Simulation summary

Crystal  Symmetry  Case  Method  Remark  Result  measured
antifluorite lithium sulfide  -  -  DFT (PBE)  -  mean electronic relative permittivity 3.887; long-wavelength refractive index (mean over directions) 1.972; birefringence (extraordinary less ordinary index) 0.000  -
Ti3CrMo2N6  No. 174  -  AM05  -  density of states within about 0.4 eV of the Fermi level 0.309 states/eV per atom; spin polarisation near the Fermi level 4.90 %; largest spin moment on one atom 0.107 μB  -
copper(I) oxide(111) slab  No. 224  t_film = 10.0 Å  DFT (PBE)  -  electron affinity 4.36 eV  Cu2O (cuprite, Pn-3m): electron affinity 3.1 eV (300 K, approximate)
GaAl2As3  I-4m2  -  DFT (r2SCAN)  -  computed smallest direct gap 1.712 eV  -
InGa2SbAs2  No. 156  cadmium substituting for gallium (next to 1 As and 3 Sb), x_Cd = 25%  DFT (PBE)  -  density of states within about 0.4 eV of the Fermi level 0.158 states/eV per atom  -
K4I2BrCl  No. 139  -  PET-OMat-S (machine-learned potential)  -  shear modulus (Hill average) 6.10 GPa; Young's modulus (Hill average) 15.98 GPa; highest zone-centre vibration of the computed cell 119.7 cm⁻¹; Poisson's ratio (Hill average) 0.310; longitudinal speed of sound in a polycrystal 2.715 km/s; transverse speed of sound in a polycrystal 1.424 km/s  -
ScTaFeCo  No. 99  -  DFT (PBE)  -  density of states within about 0.4 eV of the Fermi level 0.686 states/eV per atom; spin polarisation near the Fermi level 37.88 %; largest spin moment on one atom 0.842 μB  -
Hf2ZrTiO8  No. 111  -  MACE-MPA-0 (machine-learned potential)  doubtful: the cell and its end members may not have kept one structure  energy of mixing from HfZrO4 and HfTiO4 in the Pban structure -11.14 meV/atom  -
PdNi4(10-11) slab  No. 166  t_film = 6.6 Å  DFT (PBEsol)  -  mean distance to the nearest neighbour 2.394 Å; distance between the film's outermost nuclei 5.658 Å; shortest distance between two atoms 2.354 Å  -
RuNiGe2  Pmc21  (010) surface, 12.3 Å film  DFT (PBEsol)  -  density of states within about 0.2 eV of the Fermi level 0.508 states/eV per atom  -
fcc copper(110) slab  -  t_film = 5.1 Å  DFT (PBEsol)  -  mean distance to the nearest neighbour 2.457 Å; distance between the film's outermost nuclei 3.607 Å; shortest distance between two atoms 2.457 Å  -
GaAl4AsSb4  No. 1  -  PET-OMat-S+D3(BJ) (machine-learned potential)  -  elastic Debye temperature 288.2 K  -
MnTe2  -  (001) film, about 8 Å thick, with Cr for the outermost Mn  DFT (r2SCAN)  -  density of states within about 0.2 eV of the Fermi level 0.459 states/eV per atom; spin polarisation near the Fermi level 75.40 %; largest spin moment on one atom 3.487 μB  -
Cs3RbLi2In2Cl12  No. 160  -  vdW-DF  -  hole mass (harmonic mean over directions) 1.913 m_e; energy of mixing from Cs2LiInCl6 and Rb2LiInCl6 in the R-3m structure 1.010 meV/atom  -
CrMoCN  No. 156  -  PET-OMat-S (machine-learned potential)  -  lowest optical phonon at the zone centre (negative if imaginary) 169.8 cm⁻¹  -
Nb2SeS3Br4  No. 8  nanosheet, 1 monolayer  r2SCAN+D3(BJ)  -  formation energy -1.06 eV/atom  -
InSb  Pmmn  -  DFT-LDA  doubtful  formation energy -0.02 eV/atom  InSb (F-43m): formation enthalpy -7.44 kcal/mol (298 K)
BiSbSe2Te  No. 160  nanosheet, 3-layer  optB88-vdW  doubtful  electron affinity 5.21 eV  -
RuCuAl4(11-20) slab  No. 166  t_film = 6.1 Å  DFT (PBE)  -  work function 4.41 eV  -
PbSiSe3  No. 160  gallium substituting for lead, x_Ga = 25%  r2SCAN+rVV10  -  density of states within about 0.4 eV of the Fermi level 0.124 states/eV per atom  -
MgZn2Te3  P3m1  -  DFT (PBE)  -  computed widest gap near the Fermi level 1.411 eV; computed gap between filled and empty levels 1.411 eV  -
CdMnSeTe(11-20) slab  No. 160  t_film = 6.5 Å  DFT (PBE)  not the ground state  largest spin moment on one atom 4.801 μB  -
TaNb3CN3  No. 99  -  DFT-LDA  -  density of states within about 0.4 eV of the Fermi level 0.403 states/eV per atom  -
Nb2MoCN2  P-6m2  -  MACE-MPA-0 (machine-learned potential)  -  elastic constant C44 68.52 GPa; Poisson's ratio (Hill average) 0.353; longitudinal speed of sound in a polycrystal 7.540 km/s; transverse speed of sound in a polycrystal 3.593 km/s; elastic Debye temperature 543.2 K  -